Computed values

r²SCAN ΔSCF on r²SCAN+rVV10 geometries gives a C atom (in C4H10OSi; bonded to 2 H and 2 C) of the adsorbed product of the step O-H* + O-Si(nPr)(OMe)2* → (O)2Si(nPr)(OMe)* + MeOH (earlier: Si(nPr)(OMe)3 binds at O-H and loses OMe as MeOH) on amorphous SiO₂ with a surface OH density of 4.1 nm⁻² (surface coverage 0.69 nm⁻²) (remark: not checked against measurements; one small patch, and a learned potential made the glass; the surface is metastable, as it has a lower form; the product may have lower forms) a core-level C 1s binding-energy shift (relative to C bonded to 2 H and 2 C in gaseous Si(nPr)(OMe)3) of 0.26 eV, an initial-state part of the C 1s shift (relative to C bonded to 2 H and 2 C in gaseous Si(nPr)(OMe)3) of 0.74 eV and a final-state (screening) part of the C 1s shift (relative to C bonded to 2 H and 2 C in gaseous Si(nPr)(OMe)3) of -0.48 eV.